DFT results

LDA predicts that LaAgAu3 (Imm2) (remark: doubtful: it includes the strain energy of another functional's geometry) has an excess enthalpy over a mechanical mixture of I4/mmm LaAu4 and I4/mmm LaAg4 of -23.30 meV per atom.

HSE06 predicts that orthorhombic LaAg2Au2 (Immm, #71) (remark: doubtful: the cell and its end members may not have kept one structure) has an excess enthalpy over a mechanical mixture of I4/mmm LaAu4 and I4/mmm LaAg4 of -38.39 meV per atom.